amorphous InGaZnO4 with a low mass density of 5.24 g cm⁻³, In atom (bonded to 6 O; to 7 O without the defect; 2.93 Å from the defect) at an O vacancy holding two H (charge +2; as one H on metal and a hydroxyl; the missing O was bonded to 2 In and 2 Zn; nearest metals In at 2.0 Å, In at 2.2 Å, Zn at 2.2 Å, Zn at 2.3 Å and Ga at 3.4 Å)
functional: r²SCAN
remark: not checked against measurements; a learned potential made the glass; without the cell's charged background, about 0.2 eV higher per unit of positive charge; with the core hole its sign may differ
initial-state indium 1s core-electron binding energy minus its mean value in the film without defects: -0.06 eV
defect-induced initial-state shift in the In 1s binding energy of the same atom: 0.11 eV

α-cristobalite SiO2(101) with 4.9 single silanols per nm², reaction O-H* + Si(nPr)(OMe)3 → O-Si(OMe)3* + C3H8 (first ligand exchange), 1.63 nm² cell
functional: transition-state theory on HSE06-D3(BJ)//r²SCAN+rVV10
remark: r2SCAN+rVV10 missed its lab check on barriers; a higher saddle may lie on the way
log10 k (s⁻¹) for barrier crossing from the adsorbed state, 100 °C: -15.2
log10 k (s⁻¹) for barrier crossing from the adsorbed state, 200 °C: -9.4
log10 k (s⁻¹) for barrier crossing from the adsorbed state, 300 °C: -5.7
log10 k (s⁻¹) for barrier crossing from the adsorbed state, 400 °C: -3.0

bare amorphous HfO2, reaction Hf* + 2 AlCl3(g) → [2 Al in Hf's place, with 2 Cl adsorbed]* + HfCl4(g) at a top Hf atom (originally bonded to 5 O), 1.19 nm² cell
functional: rev-vdW-DF2//r²SCAN+rVV10
remark: not checked against measurements; one patch of a glass that a learned potential made; the new atom lies far from the old one's site
ΔE of the conversion reaction: -3.52 eV

Ru(0001) with 4.0 Cl per nm² on its terrace, etch step *RuO + *Cl → RuOCl(g) (the Ru is an adatom, and takes Cl from the terrace), 1.01 nm² cell
functional: RPBE//r²SCAN+rVV10
remark: not checked against measurements; a structure isn't fully relaxed; the open-shell product is less sure
energy of reaction with the products at infinite separation: 3.78 eV
desorption energy of the gaseous product from its lowest adsorbed form found: 4.06 eV